Calculated properties

Compound & System & Method & Remark & Result \\
\hline
gas-phase reaction AlCl2(NHEt) → AlCl2(NH2) + C2H4 & - & ωB97M(2)//PBE0-D3(BJ) & not checked against measurements & activation enthalpy at 298 K (one step) 323.3 kJ/mol \\
gas-phase reaction Ta(iPr)Cl4 → TaHCl4 + propene & - & r2SCAN-D4//PBE0-D3(BJ) & not checked against measurements; the saddle lies below the separated products & activation enthalpy at 298 K (one step) 98.8 kJ/mol \\
gas-phase reaction Hf(CH3)2Cp2 + SiF(OSiH3)3 → Hf(CH3)Cp2F + Si(CH3)(OSiH3)3 & second reactant: a molecular model of a fluoride; surface modeled: silica & ωB97M-V//ωB97X-D3(BJ) & not checked against measurements & activation enthalpy at 298 K (from separated reactants, singlet path) 73.0 kJ/mol \\
gas-phase reaction Ru(C2H5)Cp(CO)2 + Si(OH)4 → Ru(OSi(OH)3)(C2H5)(CO)2 + CpH & second reactant: a molecular model of a silanol, in a model with no Si-H; surface modeled: silica & r2SCAN-D4//ωB97X-D3(BJ) & not checked against measurements; the saddle lies below the separated products; another of the model's groups binds in the highest saddle, which may lie too low; part of the path wasn't followed, so the barrier may be higher & activation enthalpy at 298 K (from separated reactants, singlet path) 84.9 kJ/mol \\
gas-phase reaction SiMeCl3 + H2O → SiMeCl2(OH) + HCl & - & r2SCAN-D4//PBE0-D3(BJ) & not checked against measurements; the barrier from the reactants' complex may be much higher & activation enthalpy at 298 K (one step, from separated reactants) 67.6 kJ/mol \\
the gas-phase reaction Ti(iPr)4 → TiH(iPr)3 + propene & - & PBE0-D3(BJ) & not checked against measurements; the saddle lies below the separated products & activation enthalpy at 298 K (one step) 122.5 kJ/mol; activation entropy at 298 K and 1 bar (one step) -14 J/(mol K) \\
homogeneous gas reaction InCl3 + SiH3 → InCl2 + SiH3Cl (abstraction route) & - & CCSD(T)//ωB97X-D3(BJ) & the same calculation in ωB97M-V missed its lab check on activation energies; its basis overbinds saddles with such heavy atoms, so the barrier is probably too low & activation enthalpy at 298 K (from separated reactants, doublet path) -21.3 kJ/mol \\
gas-phase reaction Ta(NtBu)(NMe2)3 + HF → Ta(NtBu)F(NMe2)2 + HNMe2 & - & PBE0-D3(BJ) & not checked against measurements; the reactants first form a complex; the barrier from the reactants' complex may be much higher & activation enthalpy at 298 K (one step, from separated reactants) -32.3 kJ/mol; activation entropy at 298 K and 1 bar (one step, from separated reactants) -143 J/(mol K) \\
the gas-phase reaction BMe2(NEtMe) → BMe2(NHMe) + C2H4 & - & PBE0-D3(BJ) & not checked against measurements & activation enthalpy at 298 K (one step) 336.7 kJ/mol; activation entropy at 298 K and 1 bar (one step) -2 J/(mol K) \\
the gas-phase reaction GaH2Cl → GaH + HCl & - & PBE0-D3(BJ) & not checked against measurements & activation enthalpy at 298 K (one step) 208.4 kJ/mol; activation entropy at 298 K and 1 bar (one step) 11 J/(mol K) \\
gas-phase reaction TiCp(OMe)3 + SiH4 → TiCpH(OMe)2 + SiH3(OMe) & - & r2SCAN-D4//PBE0-D3(BJ) & not checked against measurements; the saddle lies below the separated products & activation enthalpy at 298 K (one step, from separated reactants) 44.5 kJ/mol \\
exchange reaction ZrCl4(g) + SiH(CH3)3(g) → ZrHCl3(g) + SiCl(CH3)3(g) & - & PW6B95-D3(BJ)//ωB97X-D3(BJ) & not checked against measurements; the saddle lies below the separated products & activation enthalpy at 298 K (from separated reactants, singlet path) 84.3 kJ/mol \\
exchange reaction SiCl4(g) + Al(C2H5)3(g) → SiCl3CH2CH3(g) + Al(C2H5)2Cl(g) & - & r2SCAN-D4//ωB97X-D3(BJ) & not checked against measurements & activation enthalpy at 298 K (from separated reactants, singlet path) 68.0 kJ/mol \\
gas-phase reaction Ru(C2H5)Cp(CO) + SiH(OSiH3)3 → RuH(Si(OSiH3)3)(C2H5)Cp(CO) & second reactant: a molecular model of a hydride; surface modeled: silica & PW6B95-D3(BJ)//ωB97X-D3(BJ) & not checked against measurements & activation enthalpy at 298 K (from separated reactants, singlet path) 30.6 kJ/mol \\
silyl-transfer reaction SiCl4 + Si2H6 → SiH3SiCl3 + SiH3Cl in the gas phase & - & CCSD(T)//ωB97X-D3(BJ) & not checked against measurements & activation enthalpy at 298 K (from separated reactants, singlet path) 279.3 kJ/mol \\
gas-phase reaction Zr(OMe)3(OEt) → Zr(OH)(OMe)3 + C2H4 & - & ωB97M(2)//PBE0-D3(BJ) & not checked against measurements & activation enthalpy at 298 K (one step) 276.2 kJ/mol \\
gas-phase reaction MoH2Cp2 + B(OH)(OSiH3)2 → MoH(OB(OSiH3)2)Cp2 + H2 & second reactant: a molecular model of boron's hydroxyl; surface modeled: silica & ωB97M-V//ωB97X-D3(BJ) & not checked against measurements & activation enthalpy at 298 K (from separated reactants, singlet path) 167.9 kJ/mol \\
gas-phase reaction Si3H8 → Si(SiH3)2 + H2 & - & ωB97M-V//PBE0-D3(BJ) & this method missed its lab check; the saddle lies below the separated products & activation enthalpy at 298 K (one step) 195.2 kJ/mol; Gibbs energy of activation at 298 K and 1 bar (one step) 194 kJ/mol; Gibbs energy of activation at 500 K and 1 bar (one step) 193 kJ/mol; Gibbs energy of activation at 700 K and 1 bar (one step) 193 kJ/mol \\
gas-phase reaction AlMe2(NHtBu) → AlMe2(NH2) + Me2C=CH2 & - & r2SCAN-D4//PBE0-D3(BJ) & not checked against measurements & activation enthalpy at 298 K (one step) 288.5 kJ/mol \\
gas-phase reaction CH3CH(CH3)NCCH2 → CH3CHCH2 + CH2CNH & - & r2SCAN+rVV10//ωB97M-V & the same calculation in ωB97M-V missed its lab check on main-group barriers & activation enthalpy at 298 K (one step) 236.1 kJ/mol \\
gas-phase reaction HF + cyclo[OSiH2OSiH2OSiH2OSiH2] → HOSiH2OSiH2OSiH2OSiH2F & second reactant: a molecular model of a siloxane ring of four Si; surface modeled: silica & PW6B95-D3(BJ)//ωB97X-D3(BJ) & not checked against measurements & activation enthalpy at 298 K (from separated reactants, singlet path) 63.9 kJ/mol \\
the gas-phase reaction Rh(EtCp)(C2H4)2 + H2 → RhH(C2H4)2 + EtCpH & - & CCSD(T)//PBE0-D3(BJ) & not checked against measurements; the saddle lies below the separated products; oxidative addition wasn't searched & activation enthalpy at 298 K (one step, from separated reactants) 180.2 kJ/mol \\
gas-phase reaction Ti(C5Me5)(OMe)3 + HF → Ti(C5Me5)F(OMe)2 + MeOH & - & r2SCAN-D4//PBE0-D3(BJ) & not checked against measurements; the reactants first form a complex; the barrier from the reactants' complex may be much higher & activation enthalpy at 298 K (one step, from separated reactants) -38.8 kJ/mol \\
insertion channel of the gas-phase SiF2 + WF6 reaction leading to W(SiF3)F5 & - & PBE0-D3(BJ)//ωB97X-D3(BJ) (ωB97X-V for some structures) & the same calculation in ωB97M-V missed its lab check on activation energies & activation enthalpy at 298 K (from separated reactants, singlet path) 46.9 kJ/mol \\